DFT results

## amorphous InGaZnO$_{4}$ generated with a cooling rate of 270 K/ps, O atom (bonded to 3 In and 1 Zn; 3.03 Å from the defect) at interstitial H (charge -1; as H on metal; nearest metals Zn at 1.7 Å, In at 1.8 Å, Ga at 2.5 Å, Zn at 3.3 Å and Zn at 3.3 Å)
DFT (r2SCAN) results
remark: such values missed their lab check; a learned potential made the glass; usually not the lowest form at this charge
oxygen-17 quadrupolar coupling C_Q: 0.85 MHz
quadrupolar asymmetry: 0.85